- GaC2H6TeI (P1): HSE06 computed energy band gap 2.08 eV
- Al6Au5Ga6Si (Cm): r2SCAN formation energy from the elements -0.28 eV per atom
- As3InO9 (P-1): r2SCAN atomic volume 16.9 Å³/atom
- Al5In2N4(0001) surface (P3m1): r2SCAN (remark: on the Al side of (0001), nearest to Al) r2SCAN dissociative adsorption energy of H2 (adjacent fragments) 0.35 eV
- Bi2O11S3 (Cc): HSE06 computed energy band gap 5.13 eV
- MgNiO10SnTi3 (P-1): HSE06 (remark: the magnetic order is undecided) largest site-resolved magnetic moment 1.70 Bohr magnetons, volume magnetization μ0M 0.00 T, lowest energy among non-FM spin configurations, referenced to FM -1 meV per magnetic atom
- Ba3In3S16Sc8 (R-3m): r2SCAN+rVV10 mass density 3.77 g/cm3, formation energy with respect to competing phases 111 meV atom⁻¹, atomization energy per atom 5.20 eV per atom, Fermi-level density of states 0.16 per eV per atom
- Be5Rh6Ti(010) surface (Cmmm): RPBE DFT-RPBE adsorption energy E_ads of O -0.78 eV, DFT-RPBE adsorption energy E_ads of N -0.36 eV, nitrogen adsorption energy minus oxygen adsorption energy calculated with the RPBE functional 0.41 eV
- praseodymium gallate (PrGaO3) (R-3c): HSE06 atomic volume 11.6 Å³/atom
- Al2GeMgTe3Zn (Pmm2): a search for surface states (r2SCAN) computed surface Eg with a semi-local functional 0.74 eV
- Ta3NbHg (P4/nmm), (001) surface: r2SCAN surface energy σ 0.75 J/m²
- Ca3Mg21Mn4O32 (Cmmm): r2SCAN+U mass density 3.66 g/cm3, formation energy with respect to competing phases 45 meV atom⁻¹
- F6LuTl (R-3): r2SCAN mass density 5.99 g/cm3, formation energy with respect to competing phases 67 meV atom⁻¹, atomization energy per atom 4.59 eV per atom
- GeRu3(11-20) surface (P63/mmc): r2SCAN (remark: perhaps lowered by a distortion) surface energy σ 1.78 J/m²
- aluminum vanadate (AlVO4) (C2/m): HSE06 computed energy band gap 3.87 eV
- K5PS (P63/mmc): r2SCAN+rVV10 modulus of elasticity in shear 10 GPa, modulus of elasticity in tension 25 GPa